Computed values

| Formula | Case | Theory | Remark | Core-level Ti 2p3/2 binding energy (from the Fermi level, calibrated to one measured line) [eV] |
|---|---|---|---|---|
| bare TiN (100) substrate | surface Ti atom (bonded to 5 N, and to Si of the adsorbate; 0.1 Å below the adsorbate-free surface's top heavy atom) beside intact adsorbed SiCl2, coverage 0.86 × 10¹⁴ cm⁻² | PBEsol ΔSCF on r²SCAN+rVV10 geometries | its lab check passed, but had no case like this; its calibration, in a metal, may not carry over | 454.60 |